Compound, Symmetry, Case, Functional, Remark, Result
sulvanite-type Cu3TaS4, P-43m, "temperature: 300, bands: hse06, carriers: electrons, doping: 19", strained cells' stresses (r2SCAN), -, longitudinal modulus M passed to AMSET 78 GPa
Fe3CuN, Pm-3m, -, DFT-r2SCAN, -, decomposition energy (negative if stable) 67 meV atom⁻¹; N(E_F) 0.63 per eV per atom
Cs2AlH5, P4/mmm, -, DFT-r2SCAN, without LO-TO splitting, highest-frequency Γ mode without LO–TO splitting 1510 cm-1
TiCu2Zn, Fm-3m, -, anisotropic Eliashberg theory in r2SCAN, -, anisotropic Eliashberg T_c (r2SCAN) 0.0 K